diamond cubic Si, Al$_{Si}$-In$_{Si}$ pair, charge -1, spin 1/2, about C3v symmetry, nucleus: Si with 3 Si at 2.34 to 2.35 Å and 1 Al at 2.39 Å, 2.39 Å from the atom with the most spin, mean of 3 alike / HSE06 (remark: the isotropic part lacks core polarization) / smallest-magnitude principal value of the ²⁹Si hyperfine tensor -4.79 MHz / ²⁹Si hyperfine parameter A$_2$ (principal values ordered by magnitude) -5.43 MHz / ²⁹Si principal hyperfine coupling constant of largest magnitude -12.0 MHz
Si$_2$N$_2$O (#36), P$_{Si}$ defect, charge -2, spin 1/2, about C1 symmetry, nucleus: Si with 1 O at 1.62 Å and 3 N at 1.71 to 1.72 Å, 2.73 Å from the atom with the most spin / HSE06 (remark: this charge is never the stable one; the isotropic part lacks core polarization) / smallest-magnitude principal value of the ²⁹Si hyperfine tensor -21.5 MHz / ²⁹Si hyperfine parameter A$_2$ (principal values ordered by magnitude) -21.9 MHz / ²⁹Si principal hyperfine coupling constant of largest magnitude -26.9 MHz
α-quartz SiO$_2$, Mg$_{Si}$-P$_{Si}$ pair, charge 0, spin 1/2, about C1 symmetry, nucleus: Si with 4 O at 1.60 to 1.65 Å, 1.65 Å from the atom with the most spin / HSE06 (remark: HSE06, which gave the structure, may spread the hole too far; the isotropic part lacks core polarization) / smallest-magnitude principal value of the ²⁹Si hyperfine tensor 32.1 MHz / ²⁹Si hyperfine parameter A$_2$ (principal values ordered by magnitude) 34.9 MHz / ²⁹Si principal hyperfine coupling constant of largest magnitude 35.3 MHz
4H-SiC (P63mc), vacancy of C next to a vacancy of Si, 4H polytype, charge 0, spin 1, on the hexagonal site of Si and the quasi-cubic site of C, about Cs symmetry, nucleus: Si with 4 C at 1.83 to 1.91 Å, 1.83 Å from the atom with the most spin, mean of 2 alike, the 2nd highest in isotropic coupling's size of 3 such / HSE06 (remark: the ground state is unsure; the isotropic part lacks core polarization) / smallest-magnitude principal value of the ²⁹Si hyperfine tensor 12.3 MHz / ²⁹Si hyperfine parameter A$_2$ (principal values ordered by magnitude) 12.4 MHz / ²⁹Si principal hyperfine coupling constant of largest magnitude 12.8 MHz